Computed values

the aqueous cleavage of the Ga-N bond of Ga(OH)2(H2O)-NHGa(OH)2(H2O) (a cluster model of GaN) by two HF, 3 further explicit waters, etchant at 1 mol/L, its parts already together, a path on which the metal first binds the new group; ωB97M-V/SMD//B3LYP-D4 (remark: this method missed its lab check; no saddle was found, so a constrained structure stands in for it; includes the metal's uptake of water; the metal may hold too few waters; forms with a further bridge, which can be much lower, were left out); electronic energy of TS3 (Ga–N bond cleavage and H transfer) relative to separated reactants: -68.7 kJ mol⁻¹
aqueous-phase B–O cleavage of the borosilicate glass model BF2–OSi(OH)3 by the HF/H3O⁺ combination, 3 further explicit waters, etchant at 1 mol/L, its parts already together, associative path; ωB97M-V/SMD//B3LYP-D4 (remark: this method missed its lab check; no saddle was found, so a constrained structure stands in for it); electronic energy of TS3 (B-O bond cleavage) relative to the separated reactants: -27.1 kJ mol⁻¹
Si–O scission in SiH3-OH by HF(aq), 3 further explicit waters, etchant at 1 mol/L, associative path; ωB97M-V/SMD//B3LYP-D4 (remark: this method missed its lab check; no saddle was found, so a constrained structure stands in for it); electronic energy of TS3 (Si-O bond cleavage) relative to the separated reactants: -32.0 kJ mol⁻¹
aqueous cleavage of the Ti-N bond of Ti(NH2)3-NHTi(NH2)3 (a cluster model of a nitrogen-rich nitride of Ti) by HF with H3O⁺, 3 further explicit waters, etchant at 1 mol/L, its parts already together, a path on which the metal first binds the new group; ωB97M-V/SMD//B3LYP-D4 (remark: this method missed its lab check; the vibrations don't confirm a saddle; includes the metal's uptake of water; the metal may hold too few waters; forms with a further bridge, which can be much lower, were left out); electronic energy of TS3 (Ti-N bond cleavage) relative to the separated reactants: -564.6 kJ mol⁻¹
aqueous cleavage of the Si-N bond of Si(SiH3)2(NH2)-NHSiH3 (a cluster model of silicon-rich nitride) by acid hydrolysis with H3O⁺, 3 further explicit waters, etchant at 1 mol/L, associative path; ωB97M-V/SMD//B3LYP-D4 (remark: this method missed its lab check; no saddle was found, so a constrained structure stands in for it); electronic energy of TS3 (Si-N bond cleavage) relative to the separated reactants: -81.5 kJ mol⁻¹
silicon nitride wet-etch step in which water, aided by HF, cleaves the Si-N bond of the model cluster SiF3-NHSiH3 in aqueous solution, 3 further explicit waters, etchant at 1 mol/L, associative path; ωB97M-V/SMD//B3LYP-D4 (remark: this method missed its lab check; no saddle was found, so a constrained structure stands in for it); electronic energy of TS3 (Si-N bond cleavage) relative to the separated reactants: -48.3 kJ mol⁻¹